CGeSiSn in #25, pressurized to 20 GPa | PBEsol | longest distance from Sn to its first shell of neighbours 2.143 Å | change in volume -14.86 %
Sn2CSiO8 in C2, +1% biaxial strain in the (100) plane | PBE | longest distance from Sn to its first shell of neighbours 2.017 Å | strain normal to the (100) plane -0.827 %
Ag2CuSn in Pmm2 | PBEsol | longest distance from Sn to its first shell of neighbours 2.975 Å
Sn2Cd2SeTe3 in Pmm2, -1.2% uniaxial strain along [001] | rev-vdW-DF2 | longest distance from Sn to its first shell of neighbours 3.176 Å | mean transverse strain 0.340 %
SnGe3S2Se2 in Pm, +1.6% biaxial strain in the (001) plane | rVV10 | longest distance from Sn to its first shell of neighbours 2.846 Å | strain normal to the (001) plane -0.887 %
AuCu2Sn in #38, +1% (001) biaxial strain | PBE | longest distance from Sn to its first shell of neighbours 3.090 Å | strain normal to the (001) plane -1.774 %
Fe3Mo3Sn2 in #38, uniaxially strained by -2.4% along [001] | PBEsol | longest distance from Sn to its first shell of neighbours 2.866 Å | mean transverse strain 0.787 %
Sn5S2Se2Te in Imm2, -0.75% biaxial strain in the (010) plane | PBEsol | longest distance from Sn to its first shell of neighbours 3.084 Å | strain normal to the (010) plane 0.135 %
AuIn2Sn2 in #15, uniaxially strained by +3.6% along [001] | PBE | longest distance from Sn to its first shell of neighbours 3.135 Å | mean transverse strain -1.267 %
SnGe6Si in Cm, +1.5% biaxial strain in the (001) plane | PBEsol | longest distance from Sn to its first shell of neighbours 2.629 Å | strain normal to the (001) plane -1.031 %
Sn2V in #70, uniaxially strained by -0.8% along [010] | PBEsol | longest distance from Sn to its first shell of neighbours 3.501 Å | mean transverse strain 0.221 %
orthorhombic stannous selenide in #62, +2.4% (100) biaxial strain | rev-vdW-DF2 | longest distance from Sn to its first shell of neighbours 2.844 Å | strain normal to the (100) plane -1.143 %
zinc tin trioxide (ZnSnO3) in #12, pressurized to 6 GPa | PBE | longest distance from Sn to its first shell of neighbours 2.201 Å | change in volume -4.605 %
GeMg2N4Sn in #7, -0.75% (100) biaxial strain | PBE | longest distance from Sn to its first shell of neighbours 2.098 Å | strain normal to the (100) plane 0.477 %
GeO6SiSn in #1, +1.6% (010) biaxial strain | PBEsol | longest distance from Sn to its first shell of neighbours 1.951 Å | strain normal to the (010) plane -1.576 %
Ca2SnO4 in Pbam, -1.5% uniaxial strain along [001] | PBE | longest distance from Sn to its first shell of neighbours 2.157 Å | mean transverse strain 0.396 %